Simulation summary

Q: What does RPBE//rev-vdW-DF2 give for the reaction 13 Al(CH3CH(CH2)CH3)3(g) + 3 TiI4(g) → Ti3Al(s) + 12 Al(CH3CH(CH2)CH3)2I(g) + 15/2 CH3CH(CH3)CH3(g) + 15/2 CH3C(CH2)CH3(g) (remark: this method missed its lab check, putting depositions too far uphill)?
A: The electronic reaction energy is -4.06 eV, the reaction free energy with each gas at 1 bar (200 °C) is -13.02 eV, the reaction free energy with each gas at 1 bar (300 °C) is -14.80 eV and the reaction free energy with each gas at 1 bar (400 °C) is -16.57 eV.